Computed values

Formula & Symmetry & lab value & Method & Shear modulus G [GPa] & Modulus of elasticity [GPa] \\
\hline
iron monoaluminide & P4/mmm, tetragonal & FeAl (Pm-3m): Young's modulus 260 GPa & r2SCAN & 57 & 146 \\
tantalum monosulfide & P$\bar{6}$m2, hexagonal & - & r2SCAN & 104 & 269 \\
defect chalcopyrite ZnGa2Se4 & I-4 & - & r2SCAN & 28 & 69 \\
LaPt$_{2}$Ge$_{2}$ & P2$_{1}$/c, monoclinic & - & r2SCAN & 50 & 135 \\
Ba$_{4}$Zr$_{3}$O$_{10}$ & I4/mmm, tetragonal & - & r2SCAN+rVV10 & 78 & 199 \\
La$_{3}$Si & Pnma, orthorhombic & - & PBEsol & 19 & 49 \\
Ca$_{3}$Hg$_{2}$ & P4/mbm, tetragonal & - & r2SCAN+rVV10 & 12 & 32 \\
V12IrGe3 & Pmmm & - & r2SCAN & 93 & 242 \\
In$_{4}$AsTe$_{3}$ & I4/mmm, tetragonal & - & r2SCAN & 23 & 59 \\
Pb2SeI2 & R-3m & - & r2SCAN+rVV10 & 11 & 28 \\
Pb$_{7}$MnSn$_{8}$Te$_{16}$ & Cm, monoclinic & - & r2SCAN & 19 & 47 \\
Pd3Se8 & R-3 & - & r2SCAN & 12 & 35 \\